monoclinic HfO2(010) between Mo(110) electrodes, added O atom (bonded to 2 Hf at 2.10 to 2.29 Å and 3 Mo at 2.19 to 2.27 Å; 1.5 Å outside the electrode's outer plane) at interstitial O (1.5 Å outside the electrode's outer plane) in a stack by r2SCAN ΔSCF (remark: atoms' shifts narrowly missed their lab check; one small model of the interface; the oxide's binding energies are probably too high) → O 1s XPS peak position in binding energy (E$_F$ = 0, calibrated to one measured peak) 531.37 eV
hydroxylated hexagonal La2O3(0001), with 10.0 OH per nm², surface O atom (bonded to 3 La, and to Hf of the adsorbate; 1.0 Å below the adsorbate-free surface's top heavy atom) beside the adsorbed product of the step O-Hf(C5H5)(NMe2)2* + H2O → O-Hf(C5H5)(NMe2)(OH)* + HNMe2 (earlier: HfCp(NMe2)3 binds at O-H and loses NMe2 as HNMe2), coverage 0.83 per nm² by PBEsol ΔSCF on r2SCAN+rVV10 geometries (remark: its lab check passed, but had no case like this; one of several forms of this termination; the surface is metastable, as it has a lower form; the product may have lower forms; a little less sure, as it converged slowly) → O 1s core-level binding energy (CLBE, from the surface's pre-adsorption vacuum level, aligned to one measured peak) 532.82 eV